First-principles data

HSE06 on r2SCAN+rVV10 geometries predicts that a free-standing (101) film of 8 cation layers cut from polar orthorhombic (Pca21) HfO2 (polar axis c, at -1.5% biaxial strain, with 1 × (OH⁻ added on the positive face and H⁺ added on the negative face) per 35 Å² cell) (remark: not checked against measurements; sensitive to the arrangement of H; the k-mesh can miss a band edge) has a bulk-referenced electron affinity (positive polarization face) of 1.01 eV and an E$_{ea}$ relative to the bulk conduction-band edge (negatively polarised face) of 0.82 eV.
r2SCAN+rVV10 predicts that a free-standing (100) film of 8 cation layers cut from non-polar orthorhombic (Pbcn) ZrO2 (indexed on a 5.0 × 5.6 × 5.2 Å cell, bare) (remark: not checked against measurements; the Pbcn crystal isn't quite a minimum; it may have no barrier to the lower form; only metastable; the k-mesh can miss a band edge) has an EA (bulk band edge, mean of both faces) of 2.96 eV.
r2SCAN+rVV10 predicts that a free-standing (111) slab of nonpolar orthorhombic (Pbcn) Hf$_{0.5}$Zr$_{0.5}$O$_{2}$ with 3 cation layers (indices based on a 4.9 × 5.7 × 5.2 Å unit cell, layered Hf/Zr ordering, bare surfaces) (remark: not checked against measurements; it may have no barrier to the lower form; only metastable; the k-mesh can miss a band edge) has an E$_{EA}$ from the bulk CB edge on the high-vacuum-level side of the film of 2.59 eV and an E$_{vac}$ − E$_{CBM}$(bulk) at the face with the lower vacuum level of 2.49 eV.